Computed values

the transition state of the gas-phase reaction HfCpCl3 + Si(CH3)(OSiH3)3 → Hf(CH3)CpCl2 + SiCl(OSiH3)3 (singlet path; second reactant: a molecular model of a methyl; surface modeled: a low-k organosilicate) was studied in ωB97X-D3(BJ) (remark: another of the model's groups binds in the highest saddle, which may lie too low), where its imaginary frequency ν‡ (absolute value) equals 161 cm-1, its r_Hf–Si (extra reactant–reactant bond) equals 3.02 Å, its MBO of the extra Hf–Si bond between the two reactants equals 0.13, its r_Hf–O (extra reactant–reactant bond) equals 2.27 Å, its MBO of the extra Hf–O bond between the two reactants equals 0.31 and its Σq_Hirshfeld (atoms of reactant 1) equals 0.08 e.
Within ωB97X-D3(BJ), the transition state of the gas-phase silylation Ru(MeCp)2 + SiH4 → Ru(MeCp)(SiH3) + MeCpH (singlet path, step 1 of 2; MeCpH: 1-methylcyclopentadiene) is found to have an imaginary frequency ν‡ (absolute value) of 212 cm-1, a r_Ru–H (extra reactant–reactant bond) of 1.97 Å, a MBO of the extra Ru–H bond between the two reactants of 0.19 and a Σq_Hirshfeld (atoms of reactant 1) of 0.09 e.
Within ωB97X-D3(BJ), the transition state of the gas-phase reaction Si(CH3)2(N(CH3)2)2 + Si(NH2)4 → Si(CH3)2(N(CH3)2)(NHSi(NH2)3) + HN(CH3)2 (singlet path; second reactant: a molecular model of an amino group; surface modeled: silicon nitride) is found to have an imaginary frequency ν‡ (absolute value) of 214 cm-1 and a Σq_Hirshfeld (atoms of reactant 1) of 0.25 e.
Within ωB97X-D3(BJ), the transition state of the gas-phase silylation HfF4 + Si2H6 → Hf(SiH3)F3 + SiH3F (singlet path) is found to have an imaginary frequency ν‡ (absolute value) of 238 cm-1, a r_Hf–Si (extra reactant–reactant bond) of 2.87 Å, a MBO of the extra Hf–Si bond between the two reactants of 0.25 and a Σq_Hirshfeld (atoms of reactant 1) of -0.12 e.
the transition state for gas-phase ligand exchange between TiF4 and SiH2Cl2 to give TiClF3 and SiH2ClF (singlet pathway) was studied in ωB97X-D3(BJ), where its imaginary frequency ν‡ (absolute value) equals 169 cm-1 and its Σq_Hirshfeld (atoms of reactant 1) equals -0.05 e.
Within ωB97X-D3(BJ), the transition state of the gas-phase addition WOCl4 + BCl3 → W(BCl2O)Cl5 (singlet path, step 2 of 2) is found to have an imaginary frequency ν‡ (absolute value) of 215 cm-1 and a Σq_Hirshfeld (atoms of reactant 1) of 0.09 e.
Within ωB97X-D3(BJ), the transition state of the gas-phase reaction Al(CH3CH(CH3)O)(CH3)2 + Si(OH)2(OSiH3)2 → Al(OSi(OH)(OSiH3)2)(CH3CH(CH3)O)(CH3) + CH4 (singlet path; second reactant: a molecular model of a geminal silanol; surface modeled: silica) is found to have an imaginary frequency ν‡ (absolute value) of 1266 cm-1, a r_Al–H (extra reactant–reactant bond) of 1.80 Å, a MBO of the extra Al–H bond between the two reactants of 0.15 and a Σq_Hirshfeld (atoms of reactant 1) of 0.06 e.
the Si(OCH3)3(CH2CH2CH3) + Si(NH2)4 → Si(NH2)(OCH3)2(CH2CH2CH3) + Si(NH2)3(OCH3) transition state (gas phase) (singlet path, step 2 of 2; second reactant: a molecular model of an amino group; surface modeled: silicon nitride) was studied in ωB97X-D3(BJ), where its imaginary frequency ν‡ (absolute value) equals 92 cm-1 and its Σq_Hirshfeld (atoms of reactant 1) equals -0.02 e.